[DFT (PBEsol)] InTaSeS (Pmm2), superlattice with a 3 + 3 repeat: average nearest-neighbor distance around Se (CN = 3) = 2.568 Å